Computed values

hybrid DFT (HSE06) predicts that Bi2Sn8As3P (Pm, No. 6) (remark: doubtful: it includes the strain energy of another functional's geometry) has an enthalpy of mixing ΔH_mix from the R-3m end members Sn4BiP2 and Sn4BiAs2 of 0.227 meV/atom.